Computed values

TaFeIrAl (F-43m) by HSE06 -> lowest optical phonon at the zone centre (negative if imaginary) 163.6 cm⁻¹
Ba3Ti2O7 (Fmm2), pressure: 2.5 GPa by GGA-PBEsol -> lowest optical phonon at the zone centre (negative if imaginary) 75.92 cm⁻¹, mean electronic relative permittivity 5.631, long-wavelength refractive index (mean over directions) 2.373
LiSO3F (C2/m), ε_biax = +1.5% in the (001) plane, all other strains zero by CHGNet 0.3.0+D3(BJ) (machine-learned potential) -> lowest optical phonon at the zone centre (negative if imaginary) 85.51 cm⁻¹
Ni2AgZn (P4/mmm), pressure: 6 GPa by HISS -> lowest optical phonon at the zone centre (negative if imaginary) 143.6 cm⁻¹
TbRu2B2 (I4/mmm), -0.5% axial strain in the [110] direction by PET-OMat-S (machine-learned potential) -> lowest optical phonon at the zone centre (negative if imaginary) 94.69 cm⁻¹
Rb3BiSe4 (I-43m) by PET-OMAD-S (machine-learned potential) -> lowest optical phonon at the zone centre (negative if imaginary) 42.08 cm⁻¹
HfSnO4 (Cmmm), pressure: 5 GPa by GGA-PBEsol -> lowest optical phonon at the zone centre (negative if imaginary) 91.74 cm⁻¹, mean lattice thermal conductivity at 300 K 30.33 W/(m K), mean lattice thermal conductivity at 300 K with a single isotope of each element 30.87 W/(m K)
La2B (R-3m) by GGA-PBEsol -> lowest optical phonon at the zone centre (negative if imaginary) 70.68 cm⁻¹
TaWRu4Pt2 (I4/mmm) by r²SCAN -> lowest optical phonon at the zone centre (negative if imaginary) 34.44 cm⁻¹
AlPt2Si2 (C2/m) by HSE12 -> lowest optical phonon at the zone centre (negative if imaginary) 49.02 cm⁻¹
SrMgZnGa2 (I-4m2), +1.5% biaxial strain in the (110) plane, other dimensions held by GGA-PBEsol -> lowest optical phonon at the zone centre (negative if imaginary) 88.43 cm⁻¹
TaHfMo2P4 (Pmm2) by PET-OMAD-S (machine-learned potential) -> lowest optical phonon at the zone centre (negative if imaginary) 104.1 cm⁻¹
KLi2SbS4 (I-42m) by HSE06 -> lowest optical phonon at the zone centre (negative if imaginary) 88.50 cm⁻¹
ordered Si0.5Ge0.5 (P3m1), pressure: 1.5 GPa by Tersoff (force field) -> lowest optical phonon at the zone centre (negative if imaginary) 71.75 cm⁻¹
Sr2NiCuSb2 (P-6m2) by HISS -> lowest optical phonon at the zone centre (negative if imaginary) 62.24 cm⁻¹
Mg2Al2Se3Te2 (P-3m1) by rVV10 -> lowest optical phonon at the zone centre (negative if imaginary) 29.60 cm⁻¹